Calculated properties

crystal & case & method & remark & apparent activation energy relative to the gas-phase reactant [eV] \\
\hline
dissociation of adsorbed CH$_{3}$OH into adsorbed CH$_{3}$O and H on Ru(0001) with 1.9 preadsorbed Cp ligands per nm² & supercell area of 1.59 nm² & RPBE//rev-vdW-DF2 & any barrier to entering the layer is left out & 0.75 \\
dissociation of adsorbed CH$_{3}$CH(CH$_{3}$)OH into adsorbed CH$_{3}$CH(CH$_{2}$)OH and H on Rh(111) with 1.9 preadsorbed Cp ligands per nm² & supercell area of 1.57 nm² & rev-vdW-DF2 & this method missed its lab check on clean surfaces' barriers; any barrier to entering the layer is left out & 0.02 \\